First-principles data

| Compound | System | Functional | Remark | Result |
|---|---|---|---|---|
| SnO2 (P42/mnm) with I on 3.12% of the O sites (1.7×10²¹ cm⁻³) | periodic array of neutral dopants, at the undoped r2SCAN lattice, site symmetry m, no spin-orbit coupling | LAK on r²SCAN geometries | not checked against measurements; the host is distorted throughout the cell; another form is close in energy, and other methods may prefer it; the Fermi level is uncertain | Fermi energy measured from the bottom of the conduction band 1.460 eV |
| hydroxylated m-HfO<sub>2</sub>(-111) with 2.3 terminal and 2.3 bridging OH groups per nm² | band of the Hf-Cl stretch of Cl bonded to Hf (mixed with the skeletal bend at Hf bonded to two Cl and three O; 2 modes per cell) at the reacting site before the step (O)2HfCl2* + H2O → (O)2HfCl(OH)* + HCl (earlier: HfCl4 binds at O-H and loses Cl as HCl, then the grafted group loses Cl as HCl to another O-H), 1.3 nm² cell | GGA-PBEsol | - | ⟨d⟩ of the stretching bonds 2.340 Å |
| clean Cu(100) | ordered monolayer of the carboxylic acid C12H25NO2 (R-COOH → RCOO* + ½ H2, R = 11-aminoundecyl), 5.26 molecules per nm², 2 per cell | rev-vdW-DF2 | - | N<sub>gauche</sub> in the tails 0 per cell; average number of bonds to the surface 2.5 per molecule; average O–Cu bond length (molecule–surface) 2.03 Å |
| amorphous Si<sub>4</sub>O<sub>5</sub>N<sub>2</sub> with one added Ag atom | charge +1, Fermi level at mid-gap, mean over cells' lowest sites | PBEsol on r²SCAN geometries | not checked against measurements; a learned potential made the glass | incorporation energy with respect to bulk Ag 1.92 eV; solution energy relative to a free Ag atom -1.17 eV |